Calculated properties

compound	space group	system	method	binding energy E_b of one inserted B atom [eV]	V(host + one B atom) − V(host) [Å³]	change in total magnetization of the cell upon insertion of one B atom [μB]
SrPd4Al	P4/mmm	B_i	r2SCAN meta-GGA	2.17	3.9	0.00
Sc3Rh2Pt7	P4/mmm	B_i	r2SCAN meta-GGA	1.78	8.8	0.00
Pt5Cd3	I4/mmm	B_i	r2SCAN meta-GGA	1.00	10.5	0.00